Calculated properties

Within DFT-PBE, the cubic NbC (110) surface [F-43m] (8.6 Å thick film) is found to have a mean distance to the nearest neighbour of 2.043 Å, a distance between the film's outermost nuclei of 6.872 Å and a shortest distance between two atoms of 2.017 Å.